Calculated properties

When CeRhPt₂ (P-3m1, trigonal) is calculated with r2SCAN meta-GGA, the mass per unit volume is 15.18 g/cm3, the energy of cohesion is 6.11 eV atom⁻¹ and the N(E_F) is 0.71 per eV per atom.

We ran r2SCAN meta-GGA on NaFePO4 (Pnma) and found that its mass per unit volume is 3.74 g/cm3, its energy above the convex hull of competing phases is 10 meV per atom and its energy of cohesion is 5.09 eV atom⁻¹. In experiments on it, the density is 3.64 g/cm³ (marićite, calculated from X-ray cell).

We ran DFT (PBE) on ReNi (P-6m2) and found that its mass per unit volume is 15.56 g/cm3, its energy of cohesion is 6.24 eV atom⁻¹ and its N(E_F) is 1.06 per eV per atom.

When LiPbCl₃ (Pnma, orthorhombic) is calculated with r2SCAN+rVV10, the mass per unit volume is 4.52 g/cm3, the energy above the convex hull of competing phases is 47 meV per atom and the energy of cohesion is 3.41 eV atom⁻¹.

We ran r2SCAN+rVV10 on KZr₃Te₆ (R-3, rhombohedral) and found that its mass per unit volume is 4.93 g/cm3, its energy above the convex hull of competing phases is -2 meV per atom, its energy of cohesion is 4.51 eV atom⁻¹ and its N(E_F) is 0.38 per eV per atom.

When CaMg₂Bi₂ (P-3m1, trigonal) is calculated with r2SCAN+rVV10, the mass per unit volume is 5.66 g/cm3, the energy above the convex hull of competing phases is -93 meV per atom and the energy of cohesion is 2.89 eV atom⁻¹. As measured, it has a density of 5.8 g/cm³ (Al2CaSi2 type, direct density measurement).

We ran DFT (PBE) on UIr₃Si₂ (P6/mmm, hexagonal) and found that its mass per unit volume is 14.67 g/cm3, its energy above the convex hull of competing phases is 77 meV per atom, its energy of cohesion is 6.89 eV atom⁻¹ and its N(E_F) is 0.96 per eV per atom.

We ran r2SCAN+rVV10 on Li2TeO4 (Imma) and found that its mass per unit volume is 4.56 g/cm3, its energy above the convex hull of competing phases is 51 meV per atom and its energy of cohesion is 4.13 eV atom⁻¹. Experiment gives Li2TeO4 (tetragonal, distorted inverse spinel, P4122) a density of 4.48 g/cm³ (measured density).

We ran DFT (PBE) on WB₆ (C222₁, orthorhombic) and found that its mass per unit volume is 7.51 g/cm3, its energy of cohesion is 6.63 eV atom⁻¹ and its N(E_F) is 0.02 per eV per atom.

We ran r2SCAN meta-GGA on Tl2HgGeSe4 (I-42m) and found that its mass per unit volume is 7.39 g/cm3, its energy above the convex hull of competing phases is -5 meV per atom and its energy of cohesion is 2.74 eV atom⁻¹. As measured, Tl2HgGeSe4 (I-42m) has a density of 7.716 g/cm³ (tetragonal, calculated from X-ray cell).

When BaUO3 (Pm-3m) is calculated with r2SCAN meta-GGA, the mass per unit volume is 7.95 g/cm3, the energy above the convex hull of competing phases is 50 meV per atom and the energy of cohesion is 6.57 eV atom⁻¹. Experimentally, BaUO3 (Pm-3m) has a density of 8.25 g/cm³ (cubic perovskite).

We ran DFT (PBEsol) on FeBe₃ (Pmmn, orthorhombic) and found that its mass per unit volume is 4.28 g/cm3 and its N(E_F) is 0.10 per eV per atom.